Simulation summary

Within Boltzmann equation in r2SCAN, Rb2B2Se7 (C2/c) is found to have a r2SCAN BTE coherent share of κ_lat at 300 K of 22.00 %, an anisotropy factor κ_lat(max)/κ_lat(min) at T = 300 K from the BTE with the r2SCAN meta-GGA of 2.71, a smallest eigenvalue of the κL tensor at 300 K (r2SCAN-BTE) of 0.38 W/m·K, a mean fractional phonon linewidth at T = 300 K from r²SCAN Boltzmann transport calculations of 3.70 % and a lattice thermal conductivity (κxx + κyy + κzz)/3 at 300 K in r2SCAN of 0.60 W/m·K.
Ga₃NO₃ (R3̄m, no. 166) was studied in Boltzmann equation in r2SCAN, where its r2SCAN BTE coherent share of κ_lat at 300 K equals 3.24 %, its anisotropy factor κ_lat(max)/κ_lat(min) at T = 300 K from the BTE with the r2SCAN meta-GGA equals 1.04, its smallest eigenvalue of the κL tensor at 300 K (r2SCAN-BTE) equals 15.08 W/m·K, its mean fractional phonon linewidth at T = 300 K from r²SCAN Boltzmann transport calculations equals 1.96 % and its lattice thermal conductivity (κxx + κyy + κzz)/3 at 300 K in r2SCAN equals 15.26 W/m·K.
GeInSe (R3̄m, no. 166) was studied in Boltzmann equation in r2SCAN+rVV10, where its r2SCAN BTE coherent share of κ_lat at 300 K equals 0.36 % and its mean fractional phonon linewidth at T = 300 K from r²SCAN Boltzmann transport calculations equals 0.59 %.
Within Boltzmann equation in r2SCAN, pyrite-type SnO2 (Pa-3) is found to have a r2SCAN BTE coherent share of κ_lat at 300 K of 2.00 %, an anisotropy factor κ_lat(max)/κ_lat(min) at T = 300 K from the BTE with the r2SCAN meta-GGA of 1.00, a smallest eigenvalue of the κL tensor at 300 K (r2SCAN-BTE) of 19.93 W/m·K, a mean relative phonon linewidth at 300 K (r2SCAN) of 1.0 % and a lattice thermal conductivity (κxx + κyy + κzz)/3 at 300 K in r2SCAN of 19.93 W/m·K. In experiments on SnO2 (P42/mnm), the thermal conductivity is 0.302 W/(cm K), or 30.2 W/(m K) (ceramic, 310.5 K, 98 wt% SnO2, bulk density 6.56 g/cm3).
Within Boltzmann equation in r2SCAN, GaLuO₃ (P6₃cm, no. 185) is found to have a r2SCAN BTE coherent share of κ_lat at 300 K of 4.07 %, an anisotropy factor κ_lat(max)/κ_lat(min) at T = 300 K from the BTE with the r2SCAN meta-GGA of 1.21, a smallest eigenvalue of the κL tensor at 300 K (r2SCAN-BTE) of 14.31 W/m·K, a mean fractional phonon linewidth at T = 300 K from r²SCAN Boltzmann transport calculations of 1.86 % and a lattice thermal conductivity (κxx + κyy + κzz)/3 at 300 K in r2SCAN of 15.29 W/m·K.
SSe₂TeZn₄ (I4̄2m, no. 121) was studied in Boltzmann equation in r2SCAN, where its r2SCAN BTE coherent share of κ_lat at 300 K equals 0.98 %, its anisotropy factor κ_lat(max)/κ_lat(min) at T = 300 K from the BTE with the r2SCAN meta-GGA equals 1.04, its smallest eigenvalue of the κL tensor at 300 K (r2SCAN-BTE) equals 12.45 W/m·K, its mean fractional phonon linewidth at T = 300 K from r²SCAN Boltzmann transport calculations equals 1.19 % and its lattice thermal conductivity (κxx + κyy + κzz)/3 at 300 K in r2SCAN equals 12.6 W/m·K.
Cu₂Se₂SiTe₂Zn (C2, no. 5) was studied in Boltzmann equation in r2SCAN, where its r2SCAN BTE coherent share of κ_lat at 300 K equals 1.43 %, its anisotropy factor κ_lat(max)/κ_lat(min) at T = 300 K from the BTE with the r2SCAN meta-GGA equals 1.17, its smallest eigenvalue of the κL tensor at 300 K (r2SCAN-BTE) equals 5.19 W/m·K, its mean relative phonon linewidth at 300 K (r2SCAN) equals 1.7 % and its isotropic average of the lattice thermal conductivity tensor at 300 K (Boltzmann transport, r2SCAN meta-GGA) equals 5.75 W/m·K.
zinc-blende cadmium telluride was studied in Boltzmann equation in r2SCAN+rVV10, where its r2SCAN BTE coherent share of κ_lat at 300 K equals 2.00 %, its anisotropy factor κ_lat(max)/κ_lat(min) at T = 300 K from the BTE with the r2SCAN meta-GGA equals 1.00, its smallest eigenvalue of the κL tensor at 300 K (r2SCAN-BTE) equals 5.51 W/m·K, its mean fractional phonon linewidth at T = 300 K from r²SCAN Boltzmann transport calculations equals 2.70 % and its isotropic average of the lattice thermal conductivity tensor at 300 K (Boltzmann transport, r2SCAN meta-GGA) equals 5.51 W/m·K. Experiment gives CdTe (F-43m) a thermal conductivity of 6.2 W/(m K).
thallium bismuth telluride (R3̄m, no. 166) was studied in Boltzmann equation in r2SCAN, where its r2SCAN BTE coherent share of κ_lat at 300 K equals 15.64 %, its anisotropy factor κ_lat(max)/κ_lat(min) at T = 300 K from the BTE with the r2SCAN meta-GGA equals 1.32, its smallest eigenvalue of the κL tensor at 300 K (r2SCAN-BTE) equals 0.70 W/m·K, its mean fractional phonon linewidth at T = 300 K from r²SCAN Boltzmann transport calculations equals 5.60 % and its isotropic average of the lattice thermal conductivity tensor at 300 K (Boltzmann transport, r2SCAN meta-GGA) equals 0.85 W/m·K.
wurtzite-derived orthorhombic zinc tin nitride (Pna2₁, no. 33) was studied in Boltzmann equation in r2SCAN, where its r2SCAN BTE coherent share of κ_lat at 300 K equals 0.49 %, its anisotropy factor κ_lat(max)/κ_lat(min) at T = 300 K from the BTE with the r2SCAN meta-GGA equals 1.06, its smallest eigenvalue of the κL tensor at 300 K (r2SCAN-BTE) equals 44.19 W/m·K, its mean fractional phonon linewidth at T = 300 K from r²SCAN Boltzmann transport calculations equals 0.41 % and its lattice thermal conductivity (κxx + κyy + κzz)/3 at 300 K in r2SCAN equals 45.38 W/m·K.
Cd₂CuInS₄ (I4̄2m, no. 121) was studied in Boltzmann equation in r2SCAN+rVV10, where its r2SCAN BTE coherent share of κ_lat at 300 K equals 1.88 %, its κ_lat anisotropy (most conductive over least conductive direction) at T = 300 K in r2SCAN with a dispersion correction equals 1.07, its lattice thermal conductivity along the least conductive direction at 300 K (dispersion-corrected r2SCAN) equals 7.15 W/m·K, its mode-averaged phonon linewidth normalized by frequency at 300 K in r2SCAN with van der Waals corrections equals 1.8 % and its isotropic average of the lattice thermal conductivity tensor at 300 K (Boltzmann transport, r2SCAN meta-GGA) equals 7.47 W/m·K.
Within Boltzmann equation in r2SCAN+rVV10, BaBiLaO₆Sr (P1̄, no. 2) is found to have a r2SCAN BTE coherent share of κ_lat at 300 K of 27.02 %, a κ_lat anisotropy (most conductive over least conductive direction) at T = 300 K in r2SCAN with a dispersion correction of 1.17, a lattice thermal conductivity along the least conductive direction at 300 K (dispersion-corrected r2SCAN) of 1.44 W/m·K, a mode-averaged phonon linewidth normalized by frequency at 300 K in r2SCAN with van der Waals corrections of 4.6 % and an isotropic average of the lattice thermal conductivity tensor at 300 K (Boltzmann transport, r2SCAN meta-GGA) of 1.58 W/m·K.
Ca2In2SeS4 (P-3m1) was studied in Boltzmann equation in r2SCAN+rVV10, where its r2SCAN BTE coherent share of κ_lat at 300 K equals 1.99 %, its anisotropy factor κ_lat(max)/κ_lat(min) at T = 300 K from the BTE with the r2SCAN meta-GGA equals 4.83, its smallest eigenvalue of the κL tensor at 300 K (r2SCAN-BTE) equals 2.05 W/m·K, its mean fractional phonon linewidth at T = 300 K from r²SCAN Boltzmann transport calculations equals 1.41 % and its mean phonon thermal conductivity κph at 300 K calculated using r2SCAN with van der Waals corrections equals 7.28 W/m·K.
half-Heusler TiPdSn (F-43m) was studied in Boltzmann equation in r2SCAN, where its r2SCAN BTE coherent share of κ_lat at 300 K equals 0.49 %, its anisotropy factor κ_lat(max)/κ_lat(min) at T = 300 K from the BTE with the r2SCAN meta-GGA equals 1.00, its smallest eigenvalue of the κL tensor at 300 K (r2SCAN-BTE) equals 14.55 W/m·K, its mean fractional phonon linewidth at T = 300 K from r²SCAN Boltzmann transport calculations equals 0.57 %, its isotropic average of the lattice thermal conductivity tensor at 300 K (Boltzmann transport, r2SCAN meta-GGA) equals 14.55 W/m·K and its isotropically averaged lattice contribution to the thermal conductivity for a crystallite size of 20 nm at 300 K (DFT, r2SCAN) equals 3.35 W/m·K.
AgGaMg₂Te₄ (I4̄2m, no. 121) was studied in Boltzmann equation in r2SCAN, where its r2SCAN BTE coherent share of κ_lat at 300 K equals 2.73 %, its anisotropy factor κ_lat(max)/κ_lat(min) at T = 300 K from the BTE with the r2SCAN meta-GGA equals 1.01, its smallest eigenvalue of the κL tensor at 300 K (r2SCAN-BTE) equals 2.70 W/m·K, its mean fractional phonon linewidth at T = 300 K from r²SCAN Boltzmann transport calculations equals 1.55 % and its lattice thermal conductivity (κxx + κyy + κzz)/3 at 300 K in r2SCAN equals 2.71 W/m·K.
Within Boltzmann equation in r2SCAN+D4, Te₅Y₂ (Cmcm, no. 63) is found to have a r2SCAN BTE coherent share of κ_lat at 300 K of 9.00 % and a mode-averaged phonon linewidth normalized by frequency at 300 K in r2SCAN with van der Waals corrections of 1.7 %.
Within Boltzmann equation in r2SCAN, SrAl4O7 (Pnma) is found to have a r2SCAN BTE coherent share of κ_lat at 300 K of 28.60 % and a mean fractional phonon linewidth at T = 300 K from r²SCAN Boltzmann transport calculations of 2.72 %.
AgK₂Sb (Cmcm, no. 63) was studied in Boltzmann equation in r2SCAN, where its r2SCAN BTE coherent share of κ_lat at 300 K equals 10.96 %, its anisotropy factor κ_lat(max)/κ_lat(min) at T = 300 K from the BTE with the r2SCAN meta-GGA equals 1.24, its smallest eigenvalue of the κL tensor at 300 K (r2SCAN-BTE) equals 0.84 W/m·K, its mean fractional phonon linewidth at T = 300 K from r²SCAN Boltzmann transport calculations equals 4.98 % and its isotropic average of the lattice thermal conductivity tensor at 300 K (Boltzmann transport, r2SCAN meta-GGA) equals 0.91 W/m·K.
kesterite Ag₂SnTe₄Zn was studied in Boltzmann equation in r2SCAN+rVV10, where its r2SCAN BTE coherent share of κ_lat at 300 K equals 6.00 %, its anisotropy factor κ_lat(max)/κ_lat(min) at T = 300 K from the BTE with the r2SCAN meta-GGA equals 1.04, its smallest eigenvalue of the κL tensor at 300 K (r2SCAN-BTE) equals 1.41 W/m·K, its mean fractional phonon linewidth at T = 300 K from r²SCAN Boltzmann transport calculations equals 4.30 % and its isotropic average of the lattice thermal conductivity tensor at 300 K (Boltzmann transport, r2SCAN meta-GGA) equals 1.46 W/m·K.
Within Boltzmann equation in r2SCAN+rVV10, GeK₂Se₃ (P1̄, no. 2) is found to have a r2SCAN BTE coherent share of κ_lat at 300 K of 21.45 %, an anisotropy factor κ_lat(max)/κ_lat(min) at T = 300 K from the BTE with the r2SCAN meta-GGA of 1.66, a smallest eigenvalue of the κL tensor at 300 K (r2SCAN-BTE) of 0.50 W/m·K, a mean fractional phonon linewidth at T = 300 K from r²SCAN Boltzmann transport calculations of 5.22 % and an isotropic average of the lattice thermal conductivity tensor at 300 K (Boltzmann transport, r2SCAN meta-GGA) of 0.66 W/m·K.
Within Boltzmann equation in r2SCAN, Ag₂MgS₃SeSi (Cm, no. 8) is found to have a r2SCAN BTE coherent share of κ_lat at 300 K of 19.14 %, an anisotropy factor κ_lat(max)/κ_lat(min) at T = 300 K from the BTE with the r2SCAN meta-GGA of 1.68, a smallest eigenvalue of the κL tensor at 300 K (r2SCAN-BTE) of 0.68 W/m·K, a mean fractional phonon linewidth at T = 300 K from r²SCAN Boltzmann transport calculations of 5.41 % and a lattice thermal conductivity (κxx + κyy + κzz)/3 at 300 K in r2SCAN of 0.884 W/m·K.
Al₂As₂Ca (R3̄m, no. 166) was studied in Boltzmann equation in r2SCAN, where its r2SCAN BTE coherent share of κ_lat at 300 K equals 0.80 %, its anisotropy factor κ_lat(max)/κ_lat(min) at T = 300 K from the BTE with the r2SCAN meta-GGA equals 1.18, its smallest eigenvalue of the κL tensor at 300 K (r2SCAN-BTE) equals 12.48 W/m·K, its mean fractional phonon linewidth at T = 300 K from r²SCAN Boltzmann transport calculations equals 0.76 % and its lattice thermal conductivity (κxx + κyy + κzz)/3 at 300 K in r2SCAN equals 14.0 W/m·K.
GeIn₂S (I4̄2d, no. 122) was studied in Boltzmann equation in r2SCAN+rVV10, where its r2SCAN BTE coherent share of κ_lat at 300 K equals 1.48 %, its anisotropy factor κ_lat(max)/κ_lat(min) at T = 300 K from the BTE with the r2SCAN meta-GGA equals 1.07, its smallest eigenvalue of the κL tensor at 300 K (r2SCAN-BTE) equals 8.00 W/m·K, its mean fractional phonon linewidth at T = 300 K from r²SCAN Boltzmann transport calculations equals 0.88 % and its mean phonon thermal conductivity κph at 300 K calculated using r2SCAN with van der Waals corrections equals 8.38 W/m·K.
Within Boltzmann equation in r2SCAN+rVV10, Al₂AsBi (I4̄2d, no. 122) is found to have a r2SCAN BTE coherent share of κ_lat at 300 K of 0.52 %, an anisotropy factor κ_lat(max)/κ_lat(min) at T = 300 K from the BTE with the r2SCAN meta-GGA of 1.18, a smallest eigenvalue of the κL tensor at 300 K (r2SCAN-BTE) of 17.25 W/m·K, a mean fractional phonon linewidth at T = 300 K from r²SCAN Boltzmann transport calculations of 0.35 % and a mean phonon thermal conductivity κph at 300 K calculated using r2SCAN with van der Waals corrections of 19.3 W/m·K.
BeGeP₂ (I4̄2d, no. 122) was studied in Boltzmann equation in r2SCAN+rVV10, where its r2SCAN BTE coherent share of κ_lat at 300 K equals 0.35 %, its anisotropy factor κ_lat(max)/κ_lat(min) at T = 300 K from the BTE with the r2SCAN meta-GGA equals 1.04, its smallest eigenvalue of the κL tensor at 300 K (r2SCAN-BTE) equals 65.93 W/m·K, its mean fractional phonon linewidth at T = 300 K from r²SCAN Boltzmann transport calculations equals 0.21 % and its isotropic average of the lattice thermal conductivity tensor at 300 K (Boltzmann transport, r2SCAN meta-GGA) equals 66.90 W/m·K.
alpha-yttrium disilicate (P1̄, no. 2) was studied in Boltzmann equation in r2SCAN, where its r2SCAN BTE coherent share of κ_lat at 300 K equals 27.30 % and its mean fractional phonon linewidth at T = 300 K from r²SCAN Boltzmann transport calculations equals 2.16 %.
Within Boltzmann equation in r2SCAN+rVV10, In₂O₅P (P1̄, no. 2) is found to have a r2SCAN BTE coherent share of κ_lat at 300 K of 6.31 %, an anisotropy factor κ_lat(max)/κ_lat(min) at T = 300 K from the BTE with the r2SCAN meta-GGA of 1.65, a smallest eigenvalue of the κL tensor at 300 K (r2SCAN-BTE) of 3.31 W/m·K, a mean fractional phonon linewidth at T = 300 K from r²SCAN Boltzmann transport calculations of 1.98 % and an isotropic average of the lattice thermal conductivity tensor at 300 K (Boltzmann transport, r2SCAN meta-GGA) of 4.29 W/m·K.
AgAlS₄Zn₂ (I4̄2m, no. 121) was studied in Boltzmann equation in r2SCAN, where its r2SCAN BTE coherent share of κ_lat at 300 K equals 2.00 %, its anisotropy factor κ_lat(max)/κ_lat(min) at T = 300 K from the BTE with the r2SCAN meta-GGA equals 1.34, its smallest eigenvalue of the κL tensor at 300 K (r2SCAN-BTE) equals 3.49 W/m·K, its mean fractional phonon linewidth at T = 300 K from r²SCAN Boltzmann transport calculations equals 2.00 % and its lattice thermal conductivity (κxx + κyy + κzz)/3 at 300 K in r2SCAN equals 4.3 W/m·K.
BeGeAs2 (I-42d) was studied in Boltzmann equation in r2SCAN, where its r2SCAN BTE coherent share of κ_lat at 300 K equals 0.30 %, its anisotropy factor κ_lat(max)/κ_lat(min) at T = 300 K from the BTE with the r2SCAN meta-GGA equals 1.02, its smallest eigenvalue of the κL tensor at 300 K (r2SCAN-BTE) equals 45.25 W/m·K, its mean fractional phonon linewidth at T = 300 K from r²SCAN Boltzmann transport calculations equals 0.24 % and its lattice thermal conductivity (κxx + κyy + κzz)/3 at 300 K in r2SCAN equals 46.0 W/m·K.
AuO₆Sc₃ (P1̄, no. 2) was studied in Boltzmann equation in r2SCAN, where its r2SCAN BTE coherent share of κ_lat at 300 K equals 6.40 %, its anisotropy factor κ_lat(max)/κ_lat(min) at T = 300 K from the BTE with the r2SCAN meta-GGA equals 1.78, its smallest principal value of the lattice thermal conductivity tensor at 300 K calculated with the r²SCAN functional equals 5.29 W/m·K, its mean fractional phonon linewidth at T = 300 K from r²SCAN Boltzmann transport calculations equals 2.40 % and its isotropic average of the lattice thermal conductivity tensor at 300 K (Boltzmann transport, r2SCAN meta-GGA) equals 7.47 W/m·K.
barium metaniobate (Pbam, no. 55) was studied in Boltzmann equation in r2SCAN, where its r2SCAN BTE coherent share of κ_lat at 300 K equals 17.13 %, its anisotropy factor κ_lat(max)/κ_lat(min) at T = 300 K from the BTE with the r2SCAN meta-GGA equals 3.64, its smallest eigenvalue of the κL tensor at 300 K (r2SCAN-BTE) equals 1.89 W/m·K, its mean fractional phonon linewidth at T = 300 K from r²SCAN Boltzmann transport calculations equals 4.08 %, its isotropic average of the lattice thermal conductivity tensor at 300 K (Boltzmann transport, r2SCAN meta-GGA) equals 3.65 W/m·K and its isotropically averaged lattice contribution to the thermal conductivity for a crystallite size of 20 nm at 300 K (DFT, r2SCAN) equals 2.72 W/m·K.
AlAsSZn (R3m, no. 160) was studied in Boltzmann equation in r2SCAN+rVV10, where its r2SCAN BTE coherent share of κ_lat at 300 K equals 1.00 %, its anisotropy factor κ_lat(max)/κ_lat(min) at T = 300 K from the BTE with the r2SCAN meta-GGA equals 1.05, its smallest eigenvalue of the κL tensor at 300 K (r2SCAN-BTE) equals 18.87 W/m·K, its mean fractional phonon linewidth at T = 300 K from r²SCAN Boltzmann transport calculations equals 1.00 % and its mean phonon thermal conductivity κph at 300 K calculated using r2SCAN with van der Waals corrections equals 19.5 W/m·K.